At the HSE06 hybrid DFT level, Au substituting for Cu in Sr2Cu2Zn in C2/m (1 in 14) shows a DOS within ~0.4 eV of E_F of 0.458 states/eV per atom.

According to HSE06 hybrid DFT, GeSi3C3Sn in P1, No. 1 has a DOS within ~0.4 eV of E_F of 0.097 states/eV per atom.

At the r2SCAN meta-GGA level, a neutral B interstitial in La2AgSi2 in P4/mbm (30-atom cell) shows a DOS within ~0.4 eV of E_F of 0.490 states/eV per atom.

At the HSE06 hybrid DFT level, neutral antisite Ta on the Mo sublattice (14-fold site) in ZrTa5Mo6 in C2/m, No. 12 (24-atom cell) shows a DOS within ~0.4 eV of E_F of 0.785 states/eV per atom.

According to N12-SX, substitutional In on the Pd site (11-fold site) in Pd2Si (dipalladium silicide) in P31m, No. 157 (1 in 18) has a DOS within ~0.4 eV of E_F of 0.148 states/eV per atom.

According to GGA-PBEsol, neutral antisite vanadium on the Ru sublattice (site 1 of 3) in V2Ru3Ir3 in Pm, No. 6 (32-atom cell) has a DOS within ~0.4 eV of E_F of 0.923 states/eV per atom.

According to GGA-PBEsol, substitutional Zn on the Al site (13-fold site) in Zr5Al4 in P6_3/mcm, No. 193 (1 in 16) has a DOS within ~0.4 eV of E_F of 0.853 states/eV per atom.

At the HSEsol level, NbS (niobium(II) sulfide) in P3m1, No. 156 shows a DOS within ~0.4 eV of E_F of 0.467 states/eV per atom.

At the r²SCAN+SOC level, substitutional Cl on the B site in WB (tungsten monoboride) in C2/c, No. 15 (1 in 14) shows a DOS within ~0.4 eV of E_F of 0.354 states/eV per atom.

At the GGA-PBEsol level, Mn substituting for Ru in RuSn2 in I4/mcm (1 in 8) shows a DOS within ~0.4 eV of E_F of 0.648 states/eV per atom, a spin polarisation in the vicinity of the Fermi level of -10.19 %, a total spin moment m_s of the cell of 3.399 Bohr magnetons and a maximum spin magnetic moment on a single atom of 3.094 Bohr magnetons.

At the r²SCAN+SOC level, ZrPdIn2 in P4/mmm, No. 123 shows a DOS within ~0.4 eV of E_F of 0.424 states/eV per atom.

At the optB86b-vdW level, substitutional Pt on the Nb site (site 2 of 2) in NbSe2 (niobium(IV) selenide) in P6_3/mmc, No. 194 (1 in 16) (remark: doubtful: the cells may differ in a second way, such as a distortion that only some of them made, so their differences needn't come from the stated change) shows a DOS within ~0.4 eV of E_F of 0.531 states/eV per atom.

At the r2SCAN meta-GGA level, NbW2Mo8 in C2/m, No. 12 shows a DOS within ~0.4 eV of E_F of 0.521 states/eV per atom.

According to GGA-PBEsol, neutral antisite In on the Bi sublattice in In9SnBi2 in P4/mmm, No. 123 (24-atom cell) has a DOS within ~0.4 eV of E_F of 0.491 states/eV per atom.

According to AM05, NbRuN in P4/nmm has a DOS within ~0.4 eV of E_F of 0.715 states/eV per atom.

According to GGA-PBEsol, substitutional Hf on the Ti site in TiIrCo2 in P4/mmm, No. 123 (1 in 8) has a DOS within ~0.4 eV of E_F of 1.159 states/eV per atom.

At the HSE03 level, SnPt2STe3Se2 in Cm, No. 8 shows a DOS within ~0.4 eV of E_F of 0.156 states/eV per atom.

At the r2SCAN meta-GGA level, a neutral Y vacancy (next to 3 As and 3 Bi) in Y6As2SbBi3 in P-1 (36-atom cell) shows a DOS within ~0.4 eV of E_F of 0.252 states/eV per atom.

At the MS-B86bl level, AuAgBiSe3 in P21/m shows a DOS within ~0.4 eV of E_F of 0.380 states/eV per atom.

At the optPBE-vdW level, substitutional Li on the Cu site in Rh3CuAl4 in Pmmm, No. 47 (1 in 4) shows a DOS within ~0.4 eV of E_F of 0.354 states/eV per atom.

At the r²SCAN+SOC level, the neutral Al vacancy (site 2 of 2) in ordered Sc3Ga0.25Al0.75 in P4/mmm, No. 123 (32-atom cell) shows a DOS within ~0.4 eV of E_F of 1.429 states/eV per atom.

According to GGA-PBEsol, substitutional Hg on the Ga site in Ti3Cu2Ga in P4/mmm, No. 123 (1 in 4) has a DOS within ~0.4 eV of E_F of 1.116 states/eV per atom.

At the r2SCAN meta-GGA level, Hg substituting for Zn in YHfZn2 in P4/mmm (1 in 16) shows a DOS within ~0.4 eV of E_F of 0.619 states/eV per atom.

According to GGA-PBEsol, a substitutional Sb atom in α-elemental bismuth (1 in 32) (remark: doubtful) has a DOS within ~0.4 eV of E_F of 0.248 states/eV per atom.